First-principles data

Q: What does PBE0-D3(BJ)//ωB97X-D3(BJ) give for the dissociation of C₂HCl₃ into CHClCCl and Cl in the gas phase (parent molecule: trichloroethylene) (remark: not checked against measurements)?
A: The bond cleavage energy at 0 K is 3.78 eV.